DFT results

crystal; symmetry; case; method; remark; result
HfC; Fm-3m; In migration by the vacancy mechanism, on C's site, paired with a vacancy of C; RPBE on r2SCAN geometries; "not checked against measurements; activation energies built on it missed their lab check"; "3D migration barrier 3.41 eV; highest saddle-point energy for solute jumps, relative to the most stable solute–vacancy pair 2.18 eV"
tetragonal Al3Nb; I4/mmm; vacancy-assisted cobalt migration, on Al's site, paired with a vacancy of Al; DFT (r2SCAN); "not checked against measurements; activation energies built on it missed their lab check"; "Em in the (001) plane 1.28 eV; upper-bound activation energy for migration in three dimensions 1.44 eV; highest saddle-point energy for solute jumps, relative to the most stable solute–vacancy pair 1.28 eV"
cubic Al2Au; Fm-3m; vacancy-assisted antimony migration, on Al's site, paired with a vacancy of Al; optB86b-vdW on r2SCAN geometries; "not checked against measurements; activation energies built on it missed their lab check"; "3D migration barrier 0.98 eV; highest saddle-point energy for solute jumps, relative to the most stable solute–vacancy pair 0.98 eV"
diffusion of the pair of substitutional Si and a vacancy on Ni sites in bulk CsCl-type NiAl; -; -; DFT (PBEsol); "not checked against measurements; the defect's lowest form includes an antisite, and might come apart; a path might leave an antisite behind"; diffusion barrier 2.38 eV
cubic Al; Fm-3m; vacancy-assisted lanthanum migration, on Al's site, paired with a vacancy of Al; RPBE on r2SCAN geometries; not checked against measurements; "3D migration barrier 0.65 eV; highest saddle-point energy for solute jumps, relative to the most stable solute–vacancy pair 0.01 eV; binding energy of the solute–vacancy pair (positive values mean binding) 0.63 eV"
orthorhombic TiSi; Pnma; vacancy-assisted cobalt migration, on Si's site, paired with a vacancy of Si, axes b < c < a; DFT (r2SCAN); "not checked against measurements; activation energies built on it missed their lab check"; "migration barrier Em (∥ [010]) 2.91 eV; upper-bound activation energy for migration in three dimensions 3.07 eV; highest saddle-point energy for solute jumps, relative to the most stable solute–vacancy pair 1.05 eV"
cubic TiC; Fm-3m; vacancy-assisted sodium migration, on Ti's site, paired with a vacancy of Ti; RPBE on r2SCAN geometries; "not checked against measurements; a lower path may be missing; activation energies built on it missed their lab check"; "3D migration barrier 4.19 eV; highest saddle-point energy for solute jumps, relative to the most stable solute–vacancy pair 4.19 eV"
Mo2C; Pbcn; Pt migration by the interstitial mechanism, axes a < c < b; RPBE on r2SCAN geometries; "not checked against measurements; a lower, disordered structure isn't counted"; "migration barrier Em (∥ [001]) 0.90 eV; 3D migration barrier 1.74 eV; dissolution energy of Pt at the rate-limiting saddle point (reference: bulk platinum) 6.31 eV"
TaSi2; P6222; Rh migration by the interstitial mechanism; RPBE on r2SCAN geometries; not checked against measurements; "migration barrier Em (∥ [100]) 1.82 eV; 3D migration barrier 2.12 eV; dissolution energy of Rh at the rate-limiting saddle point (reference: bulk rhodium) 3.90 eV"
cubic AlMo3; Pm-3n; vacancy-assisted manganese migration, on Mo's site, paired with a vacancy of Mo; PBEsol on r2SCAN geometries; "not checked against measurements; an upper bound; activation energies built on it missed their lab check"; "migration barrier Em (∥ [010]) 2.95 eV; upper-bound activation energy for migration in three dimensions 2.95 eV; highest saddle-point energy for solute jumps, relative to the most stable solute–vacancy pair 2.48 eV"
trigonal Al3Ni2; P-3m1; vacancy-assisted vanadium migration, on Ni's site, paired with a vacancy of Ni; RPBE on r2SCAN geometries; "not checked against measurements; an upper bound; activation energies built on it missed their lab check"; "Em in the (001) plane 2.26 eV; upper-bound activation energy for migration in three dimensions 3.00 eV; highest saddle-point energy for solute jumps, relative to the most stable solute–vacancy pair 1.71 eV"
RuAl; Pm-3m; K migration by the vacancy mechanism, on Ru's site, paired with a vacancy of Ru; optB86b-vdW on r2SCAN geometries; "not checked against measurements; an upper bound; activation energies built on it missed their lab check"; "3D migration barrier 2.38 eV; highest saddle-point energy for solute jumps, relative to the most stable solute–vacancy pair 0.46 eV"